First-principles data

rutile germanium(IV) oxide, nickel on the germanium site, charge -1, spin 1/2, about D2h symmetry, nucleus: Ni with 6 O at 1.88 to 2.00 Å, part of the defect and with the most spin; PBEsol on HSE06 geometries (remark: not checked against measurements); nuclear quadrupole coupling constant e²qQ/h of ⁶¹Ni -52.0 MHz